DFT results

[HISS] WRh3 (Pmmn), (100) surface plane, d_slab = 8.6 Å (remark: doubtful: it includes the strain energy of another functional's geometry): surface energy σ = 2.86 J/m2
[HISS] Bi2Sb2Te3 (R-3m), (11-20) surface plane, d_slab = 6.6 Å: calculated band gap = 0.00 eV
[r²SCAN] Ta2Nb3VC3 (P3m1), Ti-on-vanadium substitution (Ti_V), 1 out of 4: density of states within about 0.4 eV of the Fermi energy = 0.384 states/eV per atom
[r²SCAN] Y2HfP3 (I4/mmm), (110) surface plane, d_slab = 13.6 Å: surface energy σ = 0.74 J/m2
[r²SCAN] antimony selenide, S-on-Se substitution (S_Se) (site 1 of 2) in a sheet, 1 out of 18 (remark: doubtful: it includes the strain energy of another functional's geometry): substitution energy E_sub = -0.06 eV
[r²SCAN] B8 aluminum phosphide, O-on-P substitution (O_P), 1 out of 24 (remark: doubtful: the result may have an error that comes from the set-up or the analysis): avg. dopant–NN distance (6 neighbors) = 2.484 Å
[PBEsol] InGa3As3Sb (P3m1): calculated energy gap between occupied and unoccupied states = 0.000 eV
[HSE06+D3(BJ)] SnPt3Se8 (P-3m1), Nb-on-Pt substitution (Nb_Pt) (site 1 of 2), 1 out of 9: substitution energy E_sub = 0.03 eV
[SCAN+rVV10] Cd5Zn3Se8 (Cm): calculated widest band gap in the vicinity of the Fermi level = 1.048 eV, calculated energy gap between occupied and unoccupied states = 1.048 eV
[MS0] tantalum nitride (I41md), (110) surface plane, d_slab = 17.4 Å (remark: doubtful: it includes the strain energy of another functional's geometry): surface energy σ = 3.05 J/m2
[HSE06] AlN (F-43m): calculated widest band gap in the vicinity of the Fermi level = 4.546 eV, calculated energy gap between occupied and unoccupied states = 4.546 eV [experimental value: band gap = 5.34 eV (zinc blende, indirect)]
[SG4] Zr5C4N (C2/m), O-on-C substitution (O_C) (site 2 of 2), 1 out of 12: density of states within about 0.4 eV of the Fermi energy = 0.221 states/eV per atom
[r²SCAN] Ti8Ta (I4/mmm), (100) surface plane, d_slab = 8.7 Å: workfunction = 3.25 eV
[r²SCAN] Ti8CN3 (P-4m2), neutral Ti vacancy defect (Vac_Ti) (site 3 of 4), supercell of 24 atoms: density of states within about 0.4 eV of the Fermi energy = 0.617 states/eV per atom
[HSE03] La2Pd3Ga4Sn (P-4m2): density of states within about 0.4 eV of the Fermi energy = 0.470 states/eV per atom
[HSE06] Ca2Cu3Zn (P63/mmc), (10-10) surface plane, d_slab = 4.6 Å: calculated band gap = 0.00 eV
[HSE06] NaCdAs (Pnma), (001) surface, 8.0 Å film: calculated minimum direct band gap = 0.651 eV
[r²SCAN] Y6P2SbAs3 (Cm): mean interatomic distance between antimony and its 6 nearest neighbouring atoms = 3.022 Å, mean interatomic distance between arsenic and its 6 nearest neighbouring atoms = 2.922 Å
[MS-PBEl] BaIrO5 (P-1), (001) surface plane, d_slab = 13.2 Å (remark: doubtful: it includes the strain energy of another functional's geometry): surface energy σ = 0.25 J/m2
[PBEsol] Fe5AgPt3Ni (Pmm2): atomic volume = 13.1 A^3/atom
[HSE06] Pd2NiAu (R-3m), (11-20) surface plane, d_slab = 5.5 Å (remark: doubtful: the cells may be in different spin or electronic states, so their differences needn't come from the stated change): workfunction = 4.77 eV
[vdW-DF2] InGa2BNP3 (P1): me* = 0.22 m₀
[PBEsol] Ru3Co2RhAl6 (Cmmm) (remark: doubtful: it relaxed to a cell whose proportions differ from the given one's by over 8%): ΔEf = -0.70 eV/atom
[r²SCAN] HfTa2NbN4 (P3m1), (11-20) surface plane, d_slab = 4.5 Å: workfunction = 4.03 eV
[HSE06] IrCoGa2 (P4/mmm), (110) surface, 8.3 Å film: magnetic moment per atom = 0.42 μB/atom
[HSE06] BeZnTe2 (Pna21), (010) surface plane, d_slab = 12.4 Å: electron affinity = 2.92 eV
[optB86b-vdW] cadmium sulfide (R3m), neutral S vacancy defect (Vac_S) (site 3 of 4), Cd-rich environment, 32 atoms per supercell (remark: doubtful: it includes the strain energy of another functional's geometry): defect formation energy = 1.37 eV
[PBEsol] Au2Ga2Sb (P63/mmc), (0001) surface, 12.8 Å film: surface energy σ = 0.72 J/m2
[DD-r2SCANH] Sc2Se3 (C2/c): calculated widest band gap in the vicinity of the Fermi level = 1.509 eV, calculated energy gap between occupied and unoccupied states = 1.509 eV [experimental value: Sc2Se3 (Fddd): band gap = 2.13 eV]
[HSE06] Ba2IrCu (R3m), neutral Ir vacancy defect (Vac_Ir), 28-atom supercell, referenced to the pure elements (remark: doubtful: it includes the strain energy of another functional's geometry): defect formation energy = 0.47 eV
[HSE06] GeSi2C3 (Cm): calculated band gap = 1.22 eV
[HSE06+D3(BJ)] TiSn3SSe7 (Pm): calculated energy gap between occupied and unoccupied states = 0.082 eV